Computed values

Within hybrid DFT (HSE06), ordered Mg₀.₂Zn₀.₈Se [No. 156] is found to have a calculated band gap of 2.45 eV.
Within DFT (r2SCAN), Y₂ScN₃ [No. 164] is found to have an electronic part of the relative permittivity at the r²SCAN level of 9.93.
Within r²SCAN with the gap of HSE06, with independent particles, CaSiO₃ [No. 14] is found to have an optical constant k of the film at 193 nm of 0.00 and an index of refraction of the film at 193 nm of 1.88.
Within hybrid DFT (HSE06), AlSbO₃ [No. 160] is found to have a magnetic moment per atom of 0.00 Bohr magnetons per atom.
RuB4 [Pmmn] was studied in DFT (r2SCAN), where its E_form equals -0.09 eV per atom.
C₄N₆ [No. 64] was studied in r²SCAN+rVV10, where its magnetic moment per atom equals 0.00 Bohr magnetons per atom.
Within DFT-PBEsol, the (001) surface of TiV3 [P4/nmm] is found to have a surface energy of 1.53 J m-2.
InAsSe [No. 62] was studied in Boltzmann equation in r²SCAN+rVV10, where its relative coherence contribution to the lattice thermal conductivity at room temperature (BTE, r2SCAN) equals 1.00 %, its max-to-min anisotropy ratio of the phonon thermal conductivity at room temperature from r²SCAN BTE calculations equals 11.78, its minimum over directions of the lattice thermal conductivity κl at room temperature from r2SCAN Boltzmann transport equals 0.93 W/m·K, its mean relative phonon linewidth at room temperature (BTE, r2SCAN) equals 1.40 % and its r2SCAN BTE lattice thermal conductivity at room temperature, averaged over x, y and z equals 5.35 W/m·K.
Within r²SCAN+rVV10, 3R-MoSe2 [R3m] is found to have a highest directional κL at room temperature (r2SCAN+vdW) of 49.6 W/m·K.
LaHg₂ [No. 191] was studied in DFT (r2SCAN) (remark: the magnetic order is undecided), where its magnetic moment per atom equals 0.07 Bohr magnetons per atom.
Within DFT (r2SCAN), wurtzite-stannite Cu₂MnSiS₄ is found to have a G of 30 GPa and an E of 81 GPa.
Within r²SCAN+rVV10, the (102) surface of CaGeN2 [I-42d] is found to have a surface energy of 1.80 J m-2.
Within DFT (r2SCAN), a (110)-oriented surface of ordered Mg₀.₇₅Hg₀.₂₅S [No. 31] is found to have a surface energy of 0.50 J m-2.
A (011̄8)-oriented surface of Ti₃Co₄Zn [No. 166] was studied in DFT (r2SCAN), where its work function Φ equals 4.40 eV.
CrTiSbO₆ [No. 113] was studied in r²SCAN+U, with HSE06's ε∞, where its static dielectric constant κ equals 26.8.
Within r²SCANh, GaAl2As3 [Cc] is found to have a cell volume per atom of 22.7 Å³ per atom.
Within DFT (r2SCAN), SrGaGe [No. 194] is found to have a mass density of 5.11 g cm⁻³, an E_hull (compound itself excluded from the hull) of -11 meV/atom, a cohesive energy per atom of 3.47 eV per atom and a DOS(EF) of 0.33 per eV per atom.
Hf4CoN2 [Cmcm] was studied in r²SCAN, from the optical spectrum, where its free-carrier plasma frequency ωp equals 3.00 eV.
Within r²SCAN+rVV10, Sr4Bi2O [I4mm] is found to have an energy separation to the next conduction band at the CBM of 0.32 eV, a smallest energy separation to the next band among states near the valence band maximum of 0.00 eV, a smallest principal effective mass of holes of 0.28 m₀, an effective hole mass mh* along the direction of largest mass of 1.77 m₀, an absolute VBM offset between spin channels of 0.00 eV and a vertical energy spacing from the valence band edge to the next band below of 0.00 eV.
Within DFT (r2SCAN), MoGeSi [No. 153] is found to have a magnetic moment per atom of 0.00 Bohr magnetons per atom.
Within Boltzmann equation in r²SCAN, with Se's mass set to 32.1, Cd4ZnSe5 [R3m] (temperature: 300, mass of: Se, mass: 32.1) is found to have a Tr(κph)/3 at room temperature from the phonon Boltzmann equation at the r2SCAN level, with one atomic species assigned a different mass of 5.85 W/m·K, a maximum directional κL at room temperature from the r2SCAN phonon Boltzmann transport equation with one element's mass modified of 6.09 W/m·K, a lattice thermal conductivity along the least conductive direction at room temperature (BTE, r2SCAN, one element's atomic mass modified) of 5.35 W/m·K, a lattice thermal conductivity anisotropy κ_max/κ_min at room temperature with one element's mass changed (BTE, r2SCAN) of 1.14, an orientationally averaged lattice thermal conductivity κl at room temperature with monoisotopic elements and mass substitution on one species (Peierls–Boltzmann equation, r2SCAN) of 6.04 W/m·K and an average phonon linewidth-to-frequency ratio at room temperature from the r2SCAN Boltzmann transport equation with the mass of one element modified of 1.85 %.
antiperovskite Ca₃GeN (wavelength: 633, thickness: 10) was studied in DFT-PBEsol, where its b* value equals -15, its C*ab equals 18, its solar absorption efficiency of a flat surface equals 66 %, its visible light transmittance of a film 10 nm thick equals 74 %, its width of the hyperbolic energy window equals 0.00 eV and its polarised reflectance contrast ΔR at 633 nm equals 0 points.
Within DFT (r2SCAN), a (010)-oriented surface of Ni₈Rh₃ [No. 12] is found to have a surface energy of 2.43 J m-2.
Within r²SCAN+rVV10, a (401̄)-oriented surface of Ca₄In₃Ge₄ [No. 12] is found to have a work function Φ of 3.12 eV.
Within hybrid DFT (HSE06), n = 3 Ruddlesden–Popper Sr₄Ti₃O₁₀ (temperature: 300) is found to have a HSE06 BTE lattice thermal conductivity κL in the best-conducting direction at room temperature of 4.71 W/m·K, an average lattice thermal conductivity without isotope scattering at room temperature from the Boltzmann transport equation using HSE06 of 3.81 W/m·K, a four-phonon scattering fraction for heat-carrying phonons at room temperature (BTE, HSE06) of 18.0 %, a phonon MFP at 50% of cumulative κL at room temperature from the HSE06 Boltzmann transport equation of 1.8 nm, an a-axis lattice thermal conductivity at room temperature (BTE, HSE06) of 4.71 W/m·K and a lattice thermal conductivity along the b axis at room temperature from the Boltzmann transport equation with HSE06 of 4.71 W/m·K.
Within DFT (r2SCAN), a (100)-oriented surface of NaSr₄B₃N₆ [No. 229] (remark: may be polar) is found to have a surface energy of 1.49 J m-2.
Hg₂ZnSe₃ [No. 9] was studied in hybrid DFT (HSE06), where its calculated band gap equals 0.57 eV.
Within hybrid DFT (HSE06), Sr₆Nb₂O₁₁ [No. 1] is found to have a calculated Eg^dir of 5.12 eV.
Sc₃As₂ [No. 62] was studied in DFT (r2SCAN), where its mass density equals 4.60 g cm⁻³, its E_hull (compound itself excluded from the hull) equals 9 meV/atom, its cohesive energy per atom equals 4.87 eV per atom and its DOS(EF) equals 0.64 per eV per atom.
The (001) surface of MoSi2-type Hf2Cu [I4/mmm] was studied in DFT (r2SCAN), where its work function Φ equals 4.37 eV.
ordered ReSe₀.₅S₁.₅ [No. 2] was studied in r²SCAN+rVV10, where its magnetic moment per atom equals 0.00 Bohr magnetons per atom.
Cd₃Te₂Se [No. 44] (temperature: 600, bands: hse06, carriers: holes, doping: 19) was studied in phonons at Γ and the response to a field (r²SCAN+rVV10), where its relative permittivity εr (static, AMSET input) equals 10.4 and its effective energy of the polar optical phonons equals 22 meV.